Formula & Space group & Case & Functional & Remark & Highest phonon wavenumber at q = 0 (without LO–TO splitting) [1/cm] \\
\hline
Fe5Pt3Ni4 & Pm, #6 & - & MACE-MPA-0 (machine-learned potential) & without LO-TO splitting & 228 \\
TiTa2Al9 & Fmmm, #69 & +1.5% biaxial (001) strain at constant perpendicular cell length & PBEsol & without LO-TO splitting & 358 \\
Sc2ZnSn & P4/mmm, #123 & in the unit cell of Sc2ZnPb & SevenNet-l3i5 (machine-learned potential) & without LO-TO splitting & 135 \\
V2Nb3CN4 & Immm, #71 & - & PET-OMAD-S (machine-learned potential) & without LO-TO splitting & 720 \\